Simulation summary

Formula	Space group	System	Method	Remark	Result
La$_{2}$YAl$_{3}$O$_{9}$	Cmmm, No. 65	(001) biaxial strain, ε$_{∥}$ = +3%, ε$_{⊥}$ = 0	PBE	-	strain-induced change in total energy 24.80 meV atom⁻¹; avg. in-plane stress (+ = tension) 11.74 GPa
PtCu6	R-3m	-3% biaxial strain in the (0001) plane	PBEsol	doubtful: two programs disagree under PBEsol	strain-induced change in total energy 27.45 meV atom⁻¹
BaCdBiF	P4/nmm, No. 129	-2% [001] uniaxial strain	r2SCAN	-	strain-induced change in total energy 0.981 meV atom⁻¹; uniaxial stress (tension positive) -0.577 GPa
Ta$_{7}$Fe$_{6}$	R$\bar{3}$m, No. 166	biaxially strained by -0.8% in the (0001) plane	CHGNet 0.3.0 (machine-learned potential)	-	strain-induced change in total energy 1.013 meV atom⁻¹; avg. in-plane stress (+ = tension) -1.357 GPa
ZrWMo$_{2}$S$_{8}$	Pmm2, No. 25	+2% strain along [100], no Poisson relaxation	optB88-vdW	-	strain-induced change in total energy 4.565 meV atom⁻¹; uniaxial stress (tension positive) 3.576 GPa
HfO2	P42/nmc	-2% biaxial strain in the (001) plane	PET-OMAD-S (machine-learned potential)	-	strain-induced change in total energy 16.20 meV atom⁻¹; avg. in-plane stress (+ = tension) -12.44 GPa
Sn4Se5S3	Cm	+1% uniaxial strain along [100], other dimensions held	PET-OMat-S+D3(BJ) (machine-learned potential)	-	strain-induced change in total energy 0.607 meV atom⁻¹; uniaxial stress (tension positive) 0.770 GPa
K2NiF4-type Sr$_{2}$TiO$_{4}$	-	(110) biaxial strain, ε$_{∥}$ = +2%, ε$_{⊥}$ = 0	LAK	-	strain-induced change in total energy 9.997 meV atom⁻¹; avg. in-plane stress (+ = tension) 6.022 GPa